First-principles data

Task: estimate the r²SCAN result for Fe2SeS3 (Pm).
Answer: effective mass of electrons at an angle of 5° to [101] 1.1 mₑ, effective mass of electrons along the crystallographic b axis 2.5 mₑ and effective mass of electrons at an angle of 6° to [10−1] 4.1 mₑ

Task: estimate the r²SCAN result for SrNi3In2 (P6/mmm).
Answer: plasma frequency ωp 4.24 eV, Fermi-surface rms average of vF 6.37 ×10⁵ m/s, interconnect figure of merit ρλ 18.9 ×10⁻¹⁶ Ω m², ωp,min 2.31 eV, ωp,max 6.58 eV and product of resistivity and electron mean free path along the most favourable axis 8.55 ×10⁻¹⁶ Ω m²

Task: estimate the r²SCAN+U result for CrTi2F9 (C2).
Answer: electron DOS mass mde 3.2 mₑ, effective density of states in the conduction band at 300 K 1.4e+20 per cm³, CB1–CB2 separation within the CBM spin channel 0.13 eV, energy of the opposite-spin conduction band minimum above the CBM 0.06 eV, effective mass of holes 11 mₑ and valence band DOS mass 13 mₑ

Q: What does r²SCAN give for CsAg2AlF6 (R-3)?
A: The ΔEf is -2.62 eV per atom.

Q: What does r²SCAN give for Ca3AuSn3Ge2 (P-62m)?
A: The shear modulus μ is 10.4 GPa, the tensile modulus is 29.4 GPa, the Poisson's ratio ν is 0.41, the calculated density is 6.13 g/cc, the bulk modulus (K) is 56.4 GPa and the universal anisotropy index A^U is 11.

Task: estimate the r²SCAN result for Na2CuF4 (P21/c).
Answer: single-crystal elastic constant C44 32.6 GPa, single-crystal elastic constant C55 23.7 GPa, single-crystal elastic constant C66 30.0 GPa, single-crystal elastic constant C15 10.2 GPa, single-crystal elastic constant C25 1.3 GPa and single-crystal elastic constant C35 10.7 GPa

Task: estimate the r²SCAN result for the 193Ir Mössbauer spectrum of Hf2CoIrAs2 (Pm).
Answer: site-averaged isomer shift δIS (rel. to Ir metal) 0.46 mm/s

Task: estimate the r²SCAN+U+rVV10 result for Li6TiI8 (R-3m).
Answer: energy above hull (E_hull) 2 meV/atom, calculated density 4.33 g/cc and formation energy per atom including spin-orbit coupling -1.278 eV per atom

Task: estimate the r²SCAN result for La6Ir3Sn (P21/m).
Answer: electric field gradient Vzz at Sn 4.09 ×10²¹ V/m² and asymmetry parameter η of the Sn EFG tensor 0.33

Q: What does r²SCAN+rVV10 give for Ba2GeTe2F2 (P-4m2)?
A: The abs(CQ) for Ge is 5.39 MHz, the frequency of the uppermost Ge NQR line is 0.898 MHz, the electric field gradient Vzz at Te is -24.6 ×10²¹ V/m² and the asymmetry parameter η of the Te EFG tensor is 0.32.

Task: estimate the r²SCAN+rVV10 result for NaMgInBr6 (P-31c).
Answer: number of 5s electrons per indium atom in filled states 0.9, occupied In 5s band center relative to the valence band maximum -5.59 eV, number of 5p electrons per indium atom in filled states 1.5, number of 4p electrons per bromine atom in filled states 5.5 and occupied Br 4p band center relative to the valence band maximum -1.34 eV

Task: estimate the r²SCAN result for Y5Sc4Ir4 (I4/m).
Answer: absorption cross section per particle volume (C_abs/V) for a small sphere immersed in water, 400 to 700 nm 15 μm²/μm³ and absorption cross section per particle volume (C_abs/V) for a small sphere immersed in water, 700 to 1350 nm 6.1 μm²/μm³

Task: estimate the HSE06 result for Li(NH3)2NH2 (C2221).
Answer: calculated direct gap Eg^dir 4.48 eV and calculated energy gap including spin-orbit interaction 4.19 eV

Q: What does r²SCAN give for Y6Al2SiS14 (P3)?
A: The bulk modulus (K) is 65.8 GPa.

Task: estimate the r²SCAN result for LaCoP (I41md).
Answer: magnetisation μ0M 0.20 T and spin polarisation at the Fermi level -74 %

Task: estimate the r²SCAN result for Ca16Mg12Pd (Cm).
Answer: average net Bader charge per Ca atom 1.11 e, average net Bader charge per Mg atom -1.21 e and average net Bader charge per Pd atom -3.21 e